DFT results

BEEF-vdW gives gold incorporated on the vanadium sublattice (Au(V)) (12-fold site) in V5Se4 in I4/m (1-in-15 replacement) (remark: doubtful: it includes the strain energy of another functional's geometry) a substitutional energy of 2.35 eV.

r2SCAN+rVV10 gives substitutional tantalum (TaW) in tungsten in Im-3m (1-in-32 replacement) a substitutional energy of -0.55 eV.

rVV10 gives palladium incorporated on the sulfur sublattice (PdS) in gallium(II) sulfide in R-3m (1-in-14 replacement) a substitutional energy of 1.88 eV.

rMS-RPBEl gives iron incorporated on the nickel sublattice (FeNi) in ε-FeSi-type nickel monosilicide (1-in-16 replacement) (remark: doubtful: it includes the strain energy of another functional's geometry) a substitutional energy of -0.56 eV.

PET-OMat-S (machine-learned potential) predicts that Cu substituting for Ni (next to 1 Pd and 6 Te) in CoPdNi2Te6 in R3 (1 in 6) has a substitutional energy of 0.50 eV.

PET-OMat-S (machine-learned potential) gives antimony incorporated on the silicon sublattice (SbSi) in PtHfSi in Pnma (1-in-8 replacement) a substitutional energy of 1.79 eV.

AM05 predicts that bismuth incorporated on the silicon sublattice (BiSi) (4-fold site) in SnSi3CGe3 in Amm2 (1-in-12 replacement) (remark: doubtful: it includes the strain energy of another functional's geometry) has a substitutional energy of -0.18 eV.

r2SCAN+SOC predicts that Li substituting for Zn in Sr4Zn in I4/mmm (1 in 5) has a substitutional energy of 0.38 eV.

optPBE-vdW predicts that Ce substituting for Nb in Cu3Nb2O8 in P-1 (1 in 4) (remark: not the ground state; doubtful: it includes the strain energy of another functional's geometry) has a substitutional energy of -0.18 eV.

DFT-PBEsol gives strontium incorporated on the potassium sublattice (SrK) (site 1 of 2) in BiK2RbI6 in R3 (1-in-8 replacement) a substitutional energy of -0.19 eV.

MACE-MPA-0 (machine-learned potential) predicts that yttrium incorporated on the lanthanum sublattice (YLa) in Ga3ZnAu4La2 in C222 (1-in-6 replacement) has a substitutional energy of 0.47 eV.

PET-OMat-S (machine-learned potential) predicts that Ge substituting for Si in Cu2ZnSiS4 in Pc (1 in 4) has a substitutional energy of 0.82 eV.